{"formula": "NiGe2P3", "sg": "Imm2, no. 44", "xc": "DFT-r2SCAN", "average Bader volume per Ni atom [Å3]": 13.8, "average Bader volume per Ge atom [Å3]": 16.6, "average Bader volume per P atom [Å3]": 21.1}
{"formula": "La2WO4(TeO3)2", "sg": "C2/c, no. 15", "xc": "DFT-r2SCAN", "average Bader volume per La atom [Å3]": 18.2, "average Bader volume per W atom [Å3]": 9.3, "average Bader volume per Te atom [Å3]": 17.7, "average Bader volume per O atom [Å3]": 14.0}